Simulation summary

formula & symmetry & system & method & remark & result \\
\hline
MgSc6Cu5 & Cmmm & neutral Sc vacancy (next to 6 Cu, 2 Mg and 6 Sc), 36-atom cell & r2SCAN+D3(BJ) & - & density of states within about 0.4 eV of the Fermi level 0.724 states/eV per atom \\
Zr$_{5}$Ti$_{3}$N$_{8}$ & Cmm2, orthorhombic & neutral titanium vacancy (site 1 of 2), 32-atom simulation cell & HSE06 & - & density of states within about 0.4 eV of the Fermi level 0.265 states/eV per atom \\
rutile iridium oxide & - & cobalt-for-iridium substitution, 25% Co-doped & HSEsol & - & density of states within about 0.4 eV of the Fermi level 0.309 states/eV per atom \\
Ba2Ru2AsP & Imma & - & r2SCAN & - & density of states within about 0.4 eV of the Fermi level 0.585 states/eV per atom; shear modulus (Hill average) 19.20 GPa; Young's modulus (Hill average) 48.78 GPa; energy of mixing from BaRuP and BaRuAs in the P4/nmm structure 1.464 meV/atom; Poisson's ratio (Hill average) 0.270; longitudinal speed of sound in a polycrystal 3.274 km/s \\
VCrIrSi & F-43m & In substituting for Si, 12.5% In & LDA & - & density of states within about 0.4 eV of the Fermi level 0.631 states/eV per atom \\
Co$_{3}$Ni$_{4}$Cu & P4mm, tetragonal & - & AM05 & - & density of states within about 0.4 eV of the Fermi level 1.223 states/eV per atom; spin polarisation near the Fermi level -61.39 %; largest spin moment on one atom 1.681 μB \\
Sc$_{8}$CdGa$_{23}$ & P4/mmm, tetragonal & - & LDA & - & density of states within about 0.4 eV of the Fermi level 0.356 states/eV per atom \\
TiGe$_{2}$ (titanium digermanide) & P2$_{1}$/m, monoclinic & - & r2SCAN & doubtful: the average over energy may be far from the value at the Fermi level itself, and can even change the other way & density of states within about 0.4 eV of the Fermi level 0.364 states/eV per atom \\